{"formula": "2H-MoSe2", "sg": "P63/mmc", "case": "Pb on Mo's site", "xc": "r²SCAN+rVV10", "nearest-neighbour Pb–Se distance, charge state +1 [Å]": 2.71, "off-center distance of the Pb dopant, charge state +1 [Å]": 0.08, "nearest-neighbour Pb–Se distance, charge state 0 [Å]": 2.71, "off-center distance of the Pb dopant, charge state 0 [Å]": 0.08, "nearest-neighbour Pb–Se distance, charge state -1 [Å]": 2.69, "off-center distance of the Pb dopant, charge state -1 [Å]": 0.14}